Simulation summary

Within RPBE ΔSCF on r2SCAN+rVV10 geometries, a surface Ru atom (bonded to 6 Al and 4 Ru, and to C and Mg of the adsorbate; 0.2 Å above the adsorbate-free surface's top heavy atom; one of 2 alike) beside intact adsorbed MgCp2 on bare RuAl(110) (coverage 1.00 per nm²) (remark: its lab check passed, but had no case like this; partly dissociated, with a bond stretched by over 18%; its calibration, in a metal, may not carry over; at best metastable, as a reacted form is lower) is found to have a binding energy of the Ru 3d5/2 photoemission line (zero at the Fermi level, calibrated using one measured line) of 278.84 eV.